Relaxed structures from a DFT study of atomic N adsorbed on graphite(0001)

They can include metastable forms and reference structures, such as a clean host or a free molecule. Learned potentials proposed many of the starting structures, and made any amorphous part.

A slab (C150N, net moment 1 μB), relaxed in r2SCAN+rVV10 with the first 100 atoms held:
151
Lattice="12.2736 0 0 -6.1368 10.6293 0 0 0 24" pbc="T T F"
C 0 0 5
C 2.455 0 5
C 4.909 0 5
C 7.364 0 5
C 9.819 0 5
C 0 1.417 5
C 2.455 1.417 5
C 4.909 1.417 5
C 7.364 1.417 5
C 9.819 1.417 5
C -1.227 2.126 5
C 1.227 2.126 5
C 3.682 2.126 5
C 6.137 2.126 5
C 8.591 2.126 5
C -1.227 3.543 5
C 1.227 3.543 5
C 3.682 3.543 5
C 6.137 3.543 5
C 8.591 3.543 5
C -2.455 4.252 5
C 0 4.252 5
C 2.455 4.252 5
C 4.909 4.252 5
C 7.364 4.252 5
C -2.455 5.669 5
C 0 5.669 5
C 2.455 5.669 5
C 4.909 5.669 5
C 7.364 5.669 5
C -3.682 6.378 5
C -1.227 6.378 5
C 1.227 6.378 5
C 3.682 6.378 5
C 6.137 6.378 5
C -3.682 7.795 5
C -1.227 7.795 5
C 1.227 7.795 5
C 3.682 7.795 5
C 6.137 7.795 5
C -4.909 8.503 5
C -2.455 8.503 5
C 0 8.503 5
C 2.455 8.503 5
C 4.909 8.503 5
C -4.909 9.921 5
C -2.455 9.921 5
C 0 9.921 5
C 2.455 9.921 5
C 4.909 9.921 5
C 0 0 8.342
C 2.455 0 8.342
C 4.909 0 8.342
C 7.364 0 8.342
C 9.819 0 8.342
C 1.227 0.709 8.342
C 3.682 0.709 8.342
C 6.137 0.709 8.342
C 8.591 0.709 8.342
C 11.046 0.709 8.342
C -1.227 2.126 8.342
C 1.227 2.126 8.342
C 3.682 2.126 8.342
C 6.137 2.126 8.342
C 8.591 2.126 8.342
C 0 2.834 8.342
C 2.455 2.834 8.342
C 4.909 2.834 8.342
C 7.364 2.834 8.342
C 9.819 2.834 8.342
C -2.455 4.252 8.342
C 0 4.252 8.342
C 2.455 4.252 8.342
C 4.909 4.252 8.342
C 7.364 4.252 8.342
C -1.227 4.96 8.342
C 1.227 4.96 8.342
C 3.682 4.96 8.342
C 6.137 4.96 8.342
C 8.591 4.96 8.342
C -3.682 6.378 8.342
C -1.227 6.378 8.342
C 1.227 6.378 8.342
C 3.682 6.378 8.342
C 6.137 6.378 8.342
C -2.455 7.086 8.342
C 0 7.086 8.342
C 2.455 7.086 8.342
C 4.909 7.086 8.342
C 7.364 7.086 8.342
C -4.909 8.503 8.342
C -2.455 8.503 8.342
C 0 8.503 8.342
C 2.455 8.503 8.342
C 4.909 8.503 8.342
C -3.682 9.212 8.342
C -1.227 9.212 8.342
C 1.227 9.212 8.342
C 3.682 9.212 8.342
C 6.137 9.212 8.342
C 3.739 6.34 11.65
C 4.968 1.382 11.698
C 7.421 1.382 11.698
C 3.743 2.092 11.718
C 6.194 2.091 11.683
C 8.646 2.092 11.718
C -1.178 3.513 11.722
C 1.294 3.513 11.721
C 3.742 3.509 11.68
C 6.195 3.509 11.672
C 8.647 3.509 11.68
C -2.404 4.22 11.668
C 0.057 4.221 11.713
C 2.519 4.22 11.668
C 4.969 4.219 11.664
C 7.419 4.218 11.664
C -2.398 5.634 11.651
C 0.058 5.628 11.67
C 2.514 5.634 11.65
C 4.966 5.633 11.657
C 7.423 5.633 11.658
C -3.624 6.34 11.65
C -1.171 6.341 11.658
C 1.286 6.341 11.657
C 6.194 6.346 11.67
C -3.618 7.754 11.669
C -1.167 7.755 11.665
C 1.283 7.755 11.665
C 3.733 7.754 11.667
C 6.195 7.753 11.712
C -4.844 8.461 11.722
C -2.395 8.465 11.681
C 0.057 8.465 11.673
C 2.51 8.465 11.68
C 4.958 8.461 11.721
C -2.394 9.881 11.718
C 0.058 9.883 11.683
C 2.509 9.881 11.717
C -1.169 10.592 11.698
C 1.284 10.592 11.698
C 2.513 1.391 11.807
C 9.876 1.391 11.806
C -1.202 2.116 11.839
C 1.317 2.116 11.839
C -4.82 9.858 11.839
C 4.935 9.858 11.838
C -3.625 10.582 11.807
C 3.739 10.582 11.806
C 0.058 1.439 12.121
C -6.08 10.535 12.123
N 0.057 0.672 13.367

A slab (C150N, net moment 1 μB), relaxed in r2SCAN+rVV10 with the first 100 atoms held:
151
Lattice="12.2736 0 0 -6.1368 10.6293 0 0 0 24" pbc="T T F"
C 0 0 5
C 2.455 0 5
C 4.909 0 5
C 7.364 0 5
C 9.819 0 5
C 0 1.417 5
C 2.455 1.417 5
C 4.909 1.417 5
C 7.364 1.417 5
C 9.819 1.417 5
C -1.227 2.126 5
C 1.227 2.126 5
C 3.682 2.126 5
C 6.137 2.126 5
C 8.591 2.126 5
C -1.227 3.543 5
C 1.227 3.543 5
C 3.682 3.543 5
C 6.137 3.543 5
C 8.591 3.543 5
C -2.455 4.252 5
C 0 4.252 5
C 2.455 4.252 5
C 4.909 4.252 5
C 7.364 4.252 5
C -2.455 5.669 5
C 0 5.669 5
C 2.455 5.669 5
C 4.909 5.669 5
C 7.364 5.669 5
C -3.682 6.378 5
C -1.227 6.378 5
C 1.227 6.378 5
C 3.682 6.378 5
C 6.137 6.378 5
C -3.682 7.795 5
C -1.227 7.795 5
C 1.227 7.795 5
C 3.682 7.795 5
C 6.137 7.795 5
C -4.909 8.503 5
C -2.455 8.503 5
C 0 8.503 5
C 2.455 8.503 5
C 4.909 8.503 5
C -4.909 9.921 5
C -2.455 9.921 5
C 0 9.921 5
C 2.455 9.921 5
C 4.909 9.921 5
C 0 0 8.342
C 2.455 0 8.342
C 4.909 0 8.342
C 7.364 0 8.342
C 9.819 0 8.342
C 1.227 0.709 8.342
C 3.682 0.709 8.342
C 6.137 0.709 8.342
C 8.591 0.709 8.342
C 11.046 0.709 8.342
C -1.227 2.126 8.342
C 1.227 2.126 8.342
C 3.682 2.126 8.342
C 6.137 2.126 8.342
C 8.591 2.126 8.342
C 0 2.834 8.342
C 2.455 2.834 8.342
C 4.909 2.834 8.342
C 7.364 2.834 8.342
C 9.819 2.834 8.342
C -2.455 4.252 8.342
C 0 4.252 8.342
C 2.455 4.252 8.342
C 4.909 4.252 8.342
C 7.364 4.252 8.342
C -1.227 4.96 8.342
C 1.227 4.96 8.342
C 3.682 4.96 8.342
C 6.137 4.96 8.342
C 8.591 4.96 8.342
C -3.682 6.378 8.342
C -1.227 6.378 8.342
C 1.227 6.378 8.342
C 3.682 6.378 8.342
C 6.137 6.378 8.342
C -2.455 7.086 8.342
C 0 7.086 8.342
C 2.455 7.086 8.342
C 4.909 7.086 8.342
C 7.364 7.086 8.342
C -4.909 8.503 8.342
C -2.455 8.503 8.342
C 0 8.503 8.342
C 2.455 8.503 8.342
C 4.909 8.503 8.342
C -3.682 9.212 8.342
C -1.227 9.212 8.342
C 1.227 9.212 8.342
C 3.682 9.212 8.342
C 6.137 9.212 8.342
C 2.546 1.378 11.727
C 4.993 1.374 11.656
C 7.439 1.37 11.674
C 3.771 2.086 11.673
C 6.216 2.082 11.656
C 8.664 2.078 11.728
C 3.766 3.501 11.685
C 6.218 3.499 11.663
C 8.668 3.502 11.72
C -2.374 4.218 11.728
C 2.54 4.209 11.722
C 4.995 4.208 11.669
C 7.45 4.206 11.676
C -2.374 5.633 11.674
C 0.08 5.629 11.722
C 2.537 5.626 11.702
C 4.993 5.624 11.677
C 7.446 5.626 11.663
C -3.602 6.335 11.656
C -1.146 6.337 11.686
C 1.309 6.335 11.702
C 3.764 6.333 11.688
C 6.22 6.33 11.669
C -3.6 7.749 11.656
C 3.763 7.75 11.702
C 6.219 7.748 11.685
C -1.148 7.755 11.67
C 1.308 7.752 11.688
C -4.828 8.451 11.673
C -2.374 8.459 11.663
C 0.079 8.461 11.678
C 2.535 8.459 11.702
C 4.992 8.456 11.722
C -4.827 9.867 11.727
C -2.377 9.879 11.676
C 0.077 9.877 11.67
C 2.532 9.876 11.723
C -3.596 10.583 11.719
C -1.146 10.586 11.663
C 1.306 10.585 11.686
C 9.861 1.359 11.843
C 1.349 2.097 11.843
C -1.153 3.541 11.843
C 1.318 3.494 11.811
C 0.072 4.214 11.811
C 5 9.871 11.81
C -6.048 10.544 11.843
C 3.754 10.591 11.811
C 0.13 1.345 12.122
C -1.195 2.11 12.124
N -0.532 1.728 13.372

A slab (C150N, net moment 3 μB), relaxed in r2SCAN+rVV10 with the first 100 atoms held:
151
Lattice="12.2736 0 0 -6.1368 10.6293 0 0 0 24" pbc="T T F"
C 0 0 5
C 2.455 0 5
C 4.909 0 5
C 7.364 0 5
C 9.819 0 5
C 0 1.417 5
C 2.455 1.417 5
C 4.909 1.417 5
C 7.364 1.417 5
C 9.819 1.417 5
C -1.227 2.126 5
C 1.227 2.126 5
C 3.682 2.126 5
C 6.137 2.126 5
C 8.591 2.126 5
C -1.227 3.543 5
C 1.227 3.543 5
C 3.682 3.543 5
C 6.137 3.543 5
C 8.591 3.543 5
C -2.455 4.252 5
C 0 4.252 5
C 2.455 4.252 5
C 4.909 4.252 5
C 7.364 4.252 5
C -2.455 5.669 5
C 0 5.669 5
C 2.455 5.669 5
C 4.909 5.669 5
C 7.364 5.669 5
C -3.682 6.378 5
C -1.227 6.378 5
C 1.227 6.378 5
C 3.682 6.378 5
C 6.137 6.378 5
C -3.682 7.795 5
C -1.227 7.795 5
C 1.227 7.795 5
C 3.682 7.795 5
C 6.137 7.795 5
C -4.909 8.503 5
C -2.455 8.503 5
C 0 8.503 5
C 2.455 8.503 5
C 4.909 8.503 5
C -4.909 9.921 5
C -2.455 9.921 5
C 0 9.921 5
C 2.455 9.921 5
C 4.909 9.921 5
C 0 0 8.342
C 2.455 0 8.342
C 4.909 0 8.342
C 7.364 0 8.342
C 9.819 0 8.342
C 1.227 0.709 8.342
C 3.682 0.709 8.342
C 6.137 0.709 8.342
C 8.591 0.709 8.342
C 11.046 0.709 8.342
C -1.227 2.126 8.342
C 1.227 2.126 8.342
C 3.682 2.126 8.342
C 6.137 2.126 8.342
C 8.591 2.126 8.342
C 0 2.834 8.342
C 2.455 2.834 8.342
C 4.909 2.834 8.342
C 7.364 2.834 8.342
C 9.819 2.834 8.342
C -2.455 4.252 8.342
C 0 4.252 8.342
C 2.455 4.252 8.342
C 4.909 4.252 8.342
C 7.364 4.252 8.342
C -1.227 4.96 8.342
C 1.227 4.96 8.342
C 3.682 4.96 8.342
C 6.137 4.96 8.342
C 8.591 4.96 8.342
C -3.682 6.378 8.342
C -1.227 6.378 8.342
C 1.227 6.378 8.342
C 3.682 6.378 8.342
C 6.137 6.378 8.342
C -2.455 7.086 8.342
C 0 7.086 8.342
C 2.455 7.086 8.342
C 4.909 7.086 8.342
C 7.364 7.086 8.342
C -4.909 8.503 8.342
C -2.455 8.503 8.342
C 0 8.503 8.342
C 2.455 8.503 8.342
C 4.909 8.503 8.342
C -3.682 9.212 8.342
C -1.227 9.212 8.342
C 1.227 9.212 8.342
C 3.682 9.212 8.342
C 6.137 9.212 8.342
C 0.1 1.359 11.708
C 2.555 1.36 11.708
C 5.01 1.359 11.708
C 7.464 1.359 11.708
C 9.919 1.359 11.708
C -1.127 2.068 11.708
C 1.328 2.068 11.708
C 3.782 2.068 11.707
C 6.237 2.068 11.707
C 8.692 2.068 11.708
C -1.127 3.485 11.708
C 1.328 3.485 11.708
C 3.782 3.485 11.707
C 6.237 3.485 11.706
C 8.692 3.485 11.707
C -2.354 4.194 11.707
C 0.1 4.194 11.708
C 2.555 4.194 11.707
C 5.01 4.194 11.705
C 7.464 4.194 11.706
C -2.354 5.611 11.707
C 0.1 5.611 11.708
C 2.555 5.611 11.705
C 5.01 5.611 11.702
C 7.464 5.611 11.705
C -3.582 6.32 11.706
C -1.127 6.32 11.708
C 1.328 6.32 11.707
C 3.782 6.32 11.702
C 6.237 6.32 11.702
C -3.582 7.737 11.706
C -1.127 7.737 11.708
C 1.328 7.737 11.707
C 3.782 7.737 11.702
C 6.237 7.737 11.702
C -4.809 8.446 11.705
C -2.354 8.446 11.707
C 0.1 8.446 11.708
C 2.555 8.446 11.705
C 5.01 8.446 11.702
C -4.809 9.863 11.706
C -2.355 9.863 11.708
C 0.1 9.863 11.708
C 2.555 9.863 11.707
C 5.01 9.863 11.705
C -6.037 10.572 11.706
C -3.582 10.572 11.707
C -1.127 10.572 11.708
C 1.328 10.572 11.708
C 3.782 10.572 11.707
N 4.937 7.065 14.627

A slab (C150N, net moment 3 μB), relaxed in r2SCAN+rVV10 with the first 100 atoms held:
151
Lattice="12.2736 0 0 -6.1368 10.6293 0 0 0 24" pbc="T T F"
C 0 0 5
C 2.455 0 5
C 4.909 0 5
C 7.364 0 5
C 9.819 0 5
C 0 1.417 5
C 2.455 1.417 5
C 4.909 1.417 5
C 7.364 1.417 5
C 9.819 1.417 5
C -1.227 2.126 5
C 1.227 2.126 5
C 3.682 2.126 5
C 6.137 2.126 5
C 8.591 2.126 5
C -1.227 3.543 5
C 1.227 3.543 5
C 3.682 3.543 5
C 6.137 3.543 5
C 8.591 3.543 5
C -2.455 4.252 5
C 0 4.252 5
C 2.455 4.252 5
C 4.909 4.252 5
C 7.364 4.252 5
C -2.455 5.669 5
C 0 5.669 5
C 2.455 5.669 5
C 4.909 5.669 5
C 7.364 5.669 5
C -3.682 6.378 5
C -1.227 6.378 5
C 1.227 6.378 5
C 3.682 6.378 5
C 6.137 6.378 5
C -3.682 7.795 5
C -1.227 7.795 5
C 1.227 7.795 5
C 3.682 7.795 5
C 6.137 7.795 5
C -4.909 8.503 5
C -2.455 8.503 5
C 0 8.503 5
C 2.455 8.503 5
C 4.909 8.503 5
C -4.909 9.921 5
C -2.455 9.921 5
C 0 9.921 5
C 2.455 9.921 5
C 4.909 9.921 5
C 0 0 8.342
C 2.455 0 8.342
C 4.909 0 8.342
C 7.364 0 8.342
C 9.819 0 8.342
C 1.227 0.709 8.342
C 3.682 0.709 8.342
C 6.137 0.709 8.342
C 8.591 0.709 8.342
C 11.046 0.709 8.342
C -1.227 2.126 8.342
C 1.227 2.126 8.342
C 3.682 2.126 8.342
C 6.137 2.126 8.342
C 8.591 2.126 8.342
C 0 2.834 8.342
C 2.455 2.834 8.342
C 4.909 2.834 8.342
C 7.364 2.834 8.342
C 9.819 2.834 8.342
C -2.455 4.252 8.342
C 0 4.252 8.342
C 2.455 4.252 8.342
C 4.909 4.252 8.342
C 7.364 4.252 8.342
C -1.227 4.96 8.342
C 1.227 4.96 8.342
C 3.682 4.96 8.342
C 6.137 4.96 8.342
C 8.591 4.96 8.342
C -3.682 6.378 8.342
C -1.227 6.378 8.342
C 1.227 6.378 8.342
C 3.682 6.378 8.342
C 6.137 6.378 8.342
C -2.455 7.086 8.342
C 0 7.086 8.342
C 2.455 7.086 8.342
C 4.909 7.086 8.342
C 7.364 7.086 8.342
C -4.909 8.503 8.342
C -2.455 8.503 8.342
C 0 8.503 8.342
C 2.455 8.503 8.342
C 4.909 8.503 8.342
C -3.682 9.212 8.342
C -1.227 9.212 8.342
C 1.227 9.212 8.342
C 3.682 9.212 8.342
C 6.137 9.212 8.342
C 2.403 0.021 11.709
C 4.858 0.021 11.708
C 7.312 0.021 11.709
C 9.767 0.021 11.71
C 12.222 0.021 11.71
C -0.052 1.438 11.71
C 2.403 1.438 11.71
C 4.858 1.438 11.71
C 7.312 1.438 11.71
C 9.767 1.438 11.71
C 1.175 2.147 11.71
C 3.63 2.147 11.71
C 6.085 2.147 11.71
C 8.54 2.147 11.71
C 10.994 2.147 11.71
C -1.279 3.564 11.708
C 1.175 3.564 11.709
C 3.63 3.564 11.71
C 6.085 3.564 11.71
C 8.54 3.564 11.709
C -0.052 4.272 11.707
C 2.403 4.272 11.709
C 4.858 4.272 11.71
C 7.312 4.272 11.71
C 9.767 4.272 11.708
C -2.507 5.69 11.706
C -0.052 5.689 11.703
C 2.403 5.69 11.708
C 4.858 5.69 11.71
C 7.312 5.69 11.709
C -1.279 6.398 11.702
C 1.176 6.398 11.704
C 3.63 6.398 11.709
C 6.085 6.398 11.71
C 8.54 6.398 11.707
C -3.734 7.815 11.708
C -1.279 7.816 11.702
C 1.175 7.816 11.704
C 3.63 7.815 11.709
C 6.085 7.815 11.71
C -2.507 8.524 11.706
C -0.052 8.524 11.704
C 2.403 8.524 11.708
C 4.858 8.524 11.71
C 7.312 8.524 11.709
C -4.961 9.941 11.71
C -2.507 9.941 11.708
C -0.052 9.941 11.707
C 2.403 9.941 11.709
C 4.858 9.941 11.71
N -0.107 7.027 14.619

A slab (C150), relaxed in r2SCAN+rVV10 with the first 100 atoms held:
150
Lattice="12.2736 0 0 -6.1368 10.6293 0 0 0 24" pbc="T T F"
C 0 0 5
C 2.455 0 5
C 4.909 0 5
C 7.364 0 5
C 9.819 0 5
C 0 1.417 5
C 2.455 1.417 5
C 4.909 1.417 5
C 7.364 1.417 5
C 9.819 1.417 5
C -1.227 2.126 5
C 1.227 2.126 5
C 3.682 2.126 5
C 6.137 2.126 5
C 8.591 2.126 5
C -1.227 3.543 5
C 1.227 3.543 5
C 3.682 3.543 5
C 6.137 3.543 5
C 8.591 3.543 5
C -2.455 4.252 5
C 0 4.252 5
C 2.455 4.252 5
C 4.909 4.252 5
C 7.364 4.252 5
C -2.455 5.669 5
C 0 5.669 5
C 2.455 5.669 5
C 4.909 5.669 5
C 7.364 5.669 5
C -3.682 6.378 5
C -1.227 6.378 5
C 1.227 6.378 5
C 3.682 6.378 5
C 6.137 6.378 5
C -3.682 7.795 5
C -1.227 7.795 5
C 1.227 7.795 5
C 3.682 7.795 5
C 6.137 7.795 5
C -4.909 8.503 5
C -2.455 8.503 5
C 0 8.503 5
C 2.455 8.503 5
C 4.909 8.503 5
C -4.909 9.921 5
C -2.455 9.921 5
C 0 9.921 5
C 2.455 9.921 5
C 4.909 9.921 5
C 0 0 8.342
C 2.455 0 8.342
C 4.909 0 8.342
C 7.364 0 8.342
C 9.819 0 8.342
C 1.227 0.709 8.342
C 3.682 0.709 8.342
C 6.137 0.709 8.342
C 8.591 0.709 8.342
C 11.046 0.709 8.342
C -1.227 2.126 8.342
C 1.227 2.126 8.342
C 3.682 2.126 8.342
C 6.137 2.126 8.342
C 8.591 2.126 8.342
C 0 2.834 8.342
C 2.455 2.834 8.342
C 4.909 2.834 8.342
C 7.364 2.834 8.342
C 9.819 2.834 8.342
C -2.455 4.252 8.342
C 0 4.252 8.342
C 2.455 4.252 8.342
C 4.909 4.252 8.342
C 7.364 4.252 8.342
C -1.227 4.96 8.342
C 1.227 4.96 8.342
C 3.682 4.96 8.342
C 6.137 4.96 8.342
C 8.591 4.96 8.342
C -3.682 6.378 8.342
C -1.227 6.378 8.342
C 1.227 6.378 8.342
C 3.682 6.378 8.342
C 6.137 6.378 8.342
C -2.455 7.086 8.342
C 0 7.086 8.342
C 2.455 7.086 8.342
C 4.909 7.086 8.342
C 7.364 7.086 8.342
C -4.909 8.503 8.342
C -2.455 8.503 8.342
C 0 8.503 8.342
C 2.455 8.503 8.342
C 4.909 8.503 8.342
C -3.682 9.212 8.342
C -1.227 9.212 8.342
C 1.227 9.212 8.342
C 3.682 9.212 8.342
C 6.137 9.212 8.342
C 0.104 1.392 11.709
C 2.559 1.392 11.709
C 5.014 1.392 11.709
C 7.469 1.392 11.709
C 9.923 1.392 11.709
C -1.123 2.101 11.709
C 1.332 2.101 11.709
C 3.786 2.101 11.709
C 6.241 2.101 11.709
C 8.696 2.101 11.709
C -1.123 3.518 11.709
C 1.332 3.518 11.709
C 3.786 3.518 11.709
C 6.241 3.518 11.709
C 8.696 3.518 11.709
C -2.35 4.226 11.709
C 0.104 4.226 11.709
C 2.559 4.226 11.709
C 5.014 4.226 11.709
C 7.468 4.226 11.709
C -2.35 5.644 11.709
C 0.104 5.644 11.709
C 2.559 5.644 11.709
C 5.014 5.644 11.709
C 7.468 5.644 11.709
C -3.578 6.352 11.709
C -1.123 6.352 11.709
C 1.332 6.352 11.709
C 3.786 6.352 11.709
C 6.241 6.352 11.709
C -3.578 7.77 11.709
C -1.123 7.77 11.709
C 1.332 7.77 11.709
C 3.786 7.77 11.709
C 6.241 7.77 11.709
C -4.805 8.478 11.709
C -2.35 8.478 11.709
C 0.104 8.478 11.709
C 2.559 8.478 11.709
C 5.014 8.478 11.709
C -4.805 9.895 11.709
C -2.35 9.895 11.709
C 0.104 9.895 11.709
C 2.559 9.895 11.709
C 5.014 9.895 11.709
C -6.032 10.604 11.709
C -3.578 10.604 11.709
C -1.123 10.604 11.709
C 1.332 10.604 11.709
C 3.786 10.604 11.709
